We ran DFT (LDA) on WNi3Mg2 (space group P4/mmm) and found that its lowest optical-branch frequency at the BZ center (negative for an imaginary mode) is 97.25 cm^-1. We ran hybrid DFT (HSE06) on MnSiAl (space group P42/mmc) (remark: doubtful) and found that its lowest optical-branch frequency at the BZ center (negative for an imaginary mode) is -94.41 cm^-1. We ran vdW-DF3-opt2 on Rb2SF4Br2 (space group I4/mmm) and found that its lowest optical-branch frequency at the BZ center (negative for an imaginary mode) is -32.54 cm^-1. We ran DFT (r2SCAN) on FrScS2 (space group P63/mmc) (on the lattice of FrScSe2) and found that its lowest optical-branch frequency at the BZ center (negative for an imaginary mode) is 28.04 cm^-1, its mean electronic dielectric constant ε_∞ is 5.222, its directionally averaged long-wavelength refractive index is 2.285 and its double refraction (n_e − n_o) is -0.178.